Calculated properties

Calculations on Mn2CoSi (space group F-43m) with rev-vdW-DF2+SOC (remark: doubtful) yield a net moment of 0.75 μB per atom.
Calculations on NdPd2Sn2 (space group I4/mmm, No. 139) with HSEsol (remark: doubtful: the run may have ended in a false, metastable or unconverged electronic or spin state) yield a net moment of 0.75 μB per atom.
With HSE06, we obtain for FeNi2Ga (space group P4/mmm, No. 123) (at 2.5 GPa) a net moment of 0.99 μB per atom. As measured, FeNi2Ga (orthorhombic martensite) at ambient pressure has a saturation moment per atom of 0.792 μB (5 K).
Calculations on Fe2InGa3Se8 (space group C2, No. 5) (spins alternating (001) planes) with MS-PBEl yield a net moment of 0.00 μB per atom.
Calculations on Y3TiO (space group Pm-3m, No. 221) (on the lattice of Y3ZrO) with MS-PBEl yield a net moment of 0.59 μB per atom.
Calculations on TlCoF6 (space group R-3) with GGA-PBEsol yield a net moment of 0.50 μB per atom.
With HISS, we obtain for LaMnSbO6 (space group P312, No. 149) a net moment of 0.33 μB per atom.
With GGA-PBEsol, we obtain for Pt2PdMn3 (space group P3m1, No. 156) (spins alternating (11-20) planes) a net moment of 0.00 μB per atom.
Calculations on Zn4NiMnGa2 (space group P4/mmm, No. 123) with MGGAC (remark: not the ground state) yield a net moment of 0.53 μB per atom.
With rVV10, we obtain for CuSnO2 (space group C2/m) a net moment of 0.00 μB per atom.
With LDA+U, we obtain for Ba2CoMoO6 (space group Fm-3m, No. 225) a net moment of 0.30 μB per atom.
With r²SCAN, we obtain for VFe5 (space group Cmmm) (remark: doubtful) a net moment of 1.71 μB per atom.
Calculations on Co5Mo3 (space group P4/mmm, No. 123) with GGA-PBEsol (remark: doubtful: it relaxed to a cell whose proportions differ from the given one's by over 8%) yield a net moment of 0.00 μB per atom.
With v2-sregTM, we obtain for Ti2CrIr2CuGa2 (space group P-4m2, No. 115) a net moment of 0.18 μB per atom.
Calculations on RuCoSi (space group P4/nmm, No. 129) (+3% biaxial strain in the (001) plane) with r²SCAN yield a net moment of 0.48 μB per atom.
With rMS-RPBEl, we obtain for SnV2S5Te (space group P3m1) a net moment of 0.22 μB per atom.
Calculations on CuAu-type NiPt (+1.5% shear strain between [001] and [100]) with r2SCAN+SOC yield a net moment of 0.60 μB per atom. In the lab, unstrained NiPt (disordered, Fm-3m) shows a saturation moment per atom of 0.25 μB (disordered, vibrating sample magnetometer).
With optB88-vdW, we obtain for CrMoPt2Ni12 (space group Cmmm, No. 65) (+4.5% shear strain between [001] and [010]) a net moment of 0.07 μB per atom.
With GGA-PBEsol, we obtain for MnSnGe (space group I4mm, No. 107) a net moment of 0.76 μB per atom.
Calculations on Ge2MnSe4 (space group C2/m, No. 12) (spins 120° spiral) with optB86b-vdW yield a net moment of 0.00 μB per atom.
Calculations on ordered PuAs0.75P0.25 (space group Pm-3m, No. 221) (+1% biaxial strain in the (001) plane) with MGGAC yield a net moment of 2.46 μB per atom.
With r²SCAN, we obtain for PtCo3Ga4 (space group R3, No. 146) (on the lattice of PtPd3Ga4) a net moment of 0.45 μB per atom.
With GGA-PBEsol, we obtain for vanadium(IV) oxide (space group P21/c, No. 14) a net moment of 0.33 μB per atom.
Calculations on Mn6RuPd (space group Pm-3, No. 200) with GGA-PBEsol (remark: not the ground state) yield a net moment of 0.73 μB per atom.
With PBEsol+SOC, we obtain for NiC2N2SeS (space group Cm, No. 8) (spins up-up-down) a net moment of 0.10 μB per atom.
With GGA-PBEsol, we obtain for CuFe5Se8 (space group F-43m, No. 216) (remark: doubtful) a net moment of 0.20 μB per atom.
Calculations on Li2PbMnCl6 (space group P-1, No. 2) (spins 120° spiral) with CAM-B3LYP yield a net moment of 0.00 μB per atom.
With PBEsol+SOC, we obtain for CrCu2 (space group I4/mmm) (on the lattice of CrAu2) a net moment of 0.00 μB per atom.
With r²SCAN, we obtain for Chevrel-phase NpMo6Se8 (+1.5% biaxial strain in the (0001) plane) a net moment of 0.26 μB per atom.
Calculations on KMn2H7 (space group Cmmm, No. 65) with r²SCAN yield a net moment of 0.74 μB per atom.
With LDA, we obtain for Cr2O3 (space group Immm) (spins parallel) a net moment of 1.18 μB per atom.
Calculations on MgSrCaFeO6 (space group F-43m, No. 216) with LDA (remark: doubtful: the smearing may have much effect on the result) yield a net moment of 0.39 μB per atom.